Q: What does optB88-vdW on rev-vdW-DF2 geometries give for an ordered monolayer of the alcohol C4H10O (R-OH → RO* + ½ H2, R = butyl) on bare Cu(111) (3.64 molecules per nm², 1 per cell) (remark: this kind of calculation missed its lab check; such changes were mostly too negative; noisy by about 0.05 eV)?
A: The ΔΦ is -1.45 eV.